surface-hydroxylated m-HfO2(-111) (2.3 OH_t and 2.3 OH_br per nm²), surface O atom (bonded to 2 H and Hf; donating an H bond to O; 0.4 Å above the adsorbate-free surface's top heavy atom) beside reacted acetic acid (split into C2H3O2 (on Hf) and H (on O)), coverage 0.76 per nm²; HSE06 ΔSCF on r²SCAN+rVV10 geometries (remark: its lab check passed, but had no case like this; other products may be lower); O 1s XPS binding energy referred to the vacuum level of the surface before adsorption and calibrated to a single measured peak 538.49 eV; E_B(O 1s) − E_B(substrate O 1s) 3.29 eV
(101) surface of α-cristobalite SiO2 with a single-silanol density of 4.9 nm⁻², surface O atom (bonded to Si, and to Hf of the adsorbate; 0.4 Å below the adsorbate-free surface's top heavy atom) beside the adsorbed product of the step O-HfCl3* + MeNH2 → O-HfCl2(NHMe)* + HCl (earlier: HfCl4 binds at O-H and loses Cl as HCl), coverage 0.61 per nm²; r²SCAN ΔSCF on r²SCAN+rVV10 geometries (remark: its lab check passed, but had no case like this; the product may have lower forms); O 1s XPS binding energy referred to the vacuum level of the surface before adsorption and calibrated to a single measured peak 537.10 eV; E_B(O 1s) − E_B(substrate O 1s) -0.88 eV; initial-state contribution to the O 1s core-level shift relative to the substrate peak -0.23 eV; final-state contribution to the O 1s core-level shift relative to the substrate peak -0.65 eV
bare (0001) surface of α-Al2O3, surface O atom (bonded to 3 Al, and to Ti of the adsorbate; 0.1 Å below the adsorbate-free surface's top heavy atom; O-Al 1.82 to 2.07 Å, O-adsorbate Ti 1.96 Å; one of 2 alike) beside intact adsorbed TiCl4, coverage 0.73 per nm²; r²SCAN ΔSCF on r²SCAN+rVV10 geometries (remark: its lab check passed, but had no case like this; partly dissociated, with a bond stretched by over 18%); O 1s XPS binding energy referred to the vacuum level of the surface before adsorption and calibrated to a single measured peak 536.40 eV; E_B(O 1s) − E_B(substrate O 1s) 1.06 eV; initial-state contribution to the O 1s core-level shift relative to the substrate peak 1.42 eV; final-state contribution to the O 1s core-level shift relative to the substrate peak -0.36 eV
Si(100)-(2×1), with one OH and one H on each dimer, and every OH on the same side of the row, surface O atom (bonded to H and Si, and to Al of the adsorbate; donating an H bond to O; level with the adsorbate-free surface's top heavy atom) beside intact adsorbed AlHMe2, coverage 0.85 per nm²; PBEsol ΔSCF on r²SCAN+rVV10 geometries (remark: its lab check passed, but had no case like this); O 1s XPS binding energy referred to the vacuum level of the surface before adsorption and calibrated to a single measured peak 537.43 eV
1 ML H(fcc)/Ru(0001), O atom (bonded to Ru; one of 2 alike) of intact adsorbed RuO4, coverage 0.99 per nm²; RPBE ΔSCF on r²SCAN+rVV10 geometries (remark: its lab check passed, but had no case like this; at best metastable, as a reacted form is lower; a charge-transfer final state, so the main line may lie higher); O 1s core-electron binding energy (CEBE) from E_F on a scale anchored to one measured line 529.33 eV
TiN(100) (clean surface), O atom (bonded to C and Al, and to Ti of the surface) of intact adsorbed AlMe2(OiPr), coverage 0.86 per nm²; RPBE ΔSCF on r²SCAN+rVV10 geometries (remark: its lab check passed, but had no case like this; the hole is probably overscreened in this small cell); O 1s core-electron binding energy (CEBE) from E_F on a scale anchored to one measured line 532.33 eV
HfO2/SiO2 (both amorphous) between (001)-oriented TiN electrodes with O added at an areal density of 1.7 nm⁻², O atom (bonded to 1 Al at 1.86 Å and 2 Hf at 2.07 to 2.09 Å; bonded to the added Al; 1.9 Å into the amorphous HfO2 from the electrode's outer plane) at Al on Ti's site (in the electrode's outer plane against the amorphous HfO2) in a stack; LAK ΔSCF on r²SCAN geometries (remark: atoms' shifts narrowly missed their lab check; one small model of the interface; the oxide's binding energies are probably too high); BE(O 1s) from the Fermi level after calibration against a single measured line 530.80 eV
sandwich of non-crystalline SiO2 between tungsten (110) slabs enriched in oxygen by 1.8 atoms per nm², O atom (bonded to 3 W at 2.00 to 2.12 Å; 1.1 Å outside the electrode's outer plane) in a stack; r²SCAN ΔSCF (remark: atoms' shifts narrowly missed their lab check; one small model of the interface; the stack has a lower, rebuilt form; the oxide's binding energies are probably too high); BE(O 1s) from the Fermi level after calibration against a single measured line 530.56 eV
a-ZrO2 between two TiN(001) contacts (5.2 extra O/nm²), O atom (bonded to 2 Ti at 1.88 to 2.13 Å and 2 Zr at 2.31 to 2.68 Å; 1.8 Å into the amorphous ZrO2 from the electrode's outer plane) in a stack; LAK ΔSCF on r²SCAN geometries (remark: atoms' shifts narrowly missed their lab check; one small model of the interface; the oxide's binding energies are probably too high); BE(O 1s) from the Fermi level after calibration against a single measured line 529.29 eV
clean amorphous InGaZnO4, surface O atom (bonded to Ga, Zn and In, and to Al of the adsorbate; 1.7 Å below the adsorbate-free surface's top heavy atom) beside intact adsorbed AlCl3, coverage 0.86 per nm²; r²SCAN ΔSCF on r²SCAN+rVV10 geometries (remark: its lab check passed, but had no case like this; one small patch, and a learned potential made the glass); O 1s XPS binding energy referred to the vacuum level of the surface before adsorption and calibrated to a single measured peak 536.86 eV; E_B(O 1s) − E_B(substrate O 1s) 0.82 eV; initial-state contribution to the O 1s core-level shift relative to the substrate peak 0.60 eV; final-state contribution to the O 1s core-level shift relative to the substrate peak 0.22 eV
bare Al(111), O atom (bonded to Mo, and to Al of the surface; one of 2 alike) of intact adsorbed MoO2Cl2, coverage 0.91 per nm²; RPBE ΔSCF on r²SCAN+rVV10 geometries (remark: its lab check passed, but had no case like this; partly dissociated, with a bond stretched by over 18%; at best metastable, as a reacted form is lower); O 1s core-electron binding energy (CEBE) from E_F on a scale anchored to one measured line 529.53 eV
metal–insulator–metal stack of o-Hf0.5Zr0.5O2 with W(001) as both electrodes, O atom (bonded to 2 Hf at 2.10 to 2.14 Å and 2 W at 2.17 Å; 1.5 Å into the orthorhombic Hf0.5Zr0.5O2 from the electrode's outer plane that the polarization points towards) in a stack; PBEsol ΔSCF on r²SCAN geometries (remark: atoms' shifts narrowly missed their lab check; one small model of the interface; the oxide's binding energies are probably too high); BE(O 1s) from the Fermi level after calibration against a single measured line 531.43 eV
0.5 ML O(3-fold hollow)/Mo(110)-(2×1), surface O atom (bonded to 3 Mo, and to Ru of the adsorbate; 0.1 Å above the adsorbate-free surface's top heavy atom; one of 2 alike) beside intact adsorbed (benzene)(1,3-cyclohexadiene)ruthenium, coverage 0.89 per nm²; RPBE ΔSCF on r²SCAN+rVV10 geometries (remark: its lab check passed, but had no case like this; partly dissociated, with a bond stretched by over 18%; at best metastable, as a reacted form is lower); O 1s core-electron binding energy (CEBE) from E_F on a scale anchored to one measured line 530.51 eV
gaseous methyltrioxorhenium (ReO3Me), O atom (bonded to Re; one of 3 alike), isolated molecule; r²SCAN ΔSCF on r²SCAN+rVV10 geometries (remark: its lab check passed, but lacked some of these elements); binding energy E_b of the oxygen 1s level with respect to the vacuum level on a scale anchored to one measured peak 538.25 eV; O 1s binding energy shift relative to O bonded to 2 H in gas-phase H2O -1.65 eV; O 1s CLS in the initial-state approximation, relative to O bonded to 2 H in an isolated H2O molecule 1.28 eV; screening term in ΔE_B(O 1s) relative to O bound to 2 H in H2O(g) -2.93 eV
a-Ta2O5 functionalized with OH at 4.7 groups/nm², surface O atom (bonded to H and 2 Ta; 1.8 Å below the surface's top heavy atom; one of 2 alike); PBEsol ΔSCF on r²SCAN+rVV10 geometries (remark: its lab check passed, but had no case like this; one small patch, and a learned potential made the glass; the surface is metastable, as it has a lower form); binding energy E_b of the oxygen 1s level with respect to the vacuum level on a scale anchored to one measured peak 536.91 eV; E_B(O 1s) − E_B(substrate O 1s) 1.57 eV
gaseous nitrous oxide (N2O), O atom (bonded to N), isolated molecule; HSE06 ΔSCF on r²SCAN+rVV10 geometries; binding energy E_b of the oxygen 1s level with respect to the vacuum level on a scale anchored to one measured peak 541.68 eV; O 1s binding energy shift relative to O bonded to 2 H in gas-phase H2O 1.78 eV